| formula | symmetry | method | remark | mixing energy relative to Cd$_{2}$Hg$_{3}$S$_{2}$Te$_{3}$ and Zn$_{2}$Hg$_{3}$S$_{2}$Te$_{3}$ in the R3m structure [meV atom⁻¹] |
|---|---|---|---|---|
| Hg$_{6}$CdZn$_{3}$S$_{4}$Te$_{6}$ | Pm | PBEsol | doubtful: the cell and its end members may not have kept one structure | 10.15 |